Computed values

LiLa2Th2Te5 (0001) in R-3m, another cut of the same face by r²SCAN+rVV10 -> surface energy per unit area 0.4 J/m2
SiP2O7 in P63/m by DFT-r2SCAN -> self-trapped hole level depth 2.51 eV, energy gain upon hole self-trapping 0.85 eV
K2Cu5Te5 in Cmcm by r²SCAN+rVV10 -> ΔHf -0.4 eV atom⁻¹
γ-Na2MoO4 by GLLB-SC -> calculated offset of the lowest direct bandgap above the fundamental bandgap with the GLLB-SC functional 0.01 eV
HfGeS4 in C2/m by r²SCAN+rVV10 -> ΔHf -1.0 eV atom⁻¹
strained Rh/Ir(111) (+1%) at T = 150 °C by VASP (RPBE) -> εd -1.77 eV, energy change of the most favourable swap with the second atomic layer -0.01 eV, CO adsorption energy E_ads -1.59 eV, C–O stretching frequency of atop CO 2033 cm⁻¹
ThNi2 in P4/nmm, (001) surface, no spin by DFT-PBE -> surface energy per unit area 0.8 J/m2
Sc2O2Se in P-3m1 by DFT-r2SCAN -> ΔHf -3.2 eV atom⁻¹